Computed values

A defect pair of substitutional oxygen on the nitrogen site and substitutional carbon on the nitrogen site in aluminum nitride (AlN) (charge +1, spin 1/2, about C1 symmetry, nucleus: N with 4 Al at 1.89 to 1.91 Å, 3.0 Å from the atom with the most spin) was studied in DFT-HSE06, where its isotropic ¹⁴N hfcc equals 7.39 MHz, its dipolar hyperfine coupling T of ¹⁴N (A∥ = A_iso + 2T) equals 3.55 MHz, its ¹⁴N nuclear quadrupole coupling constant equals 0.40 MHz, its EFG asymmetry parameter η equals 0.27, its Voronoi spin population of the atom equals 0.065 electrons and its s-projected spin magnetization within the atom's PAW sphere equals 0.003 electrons.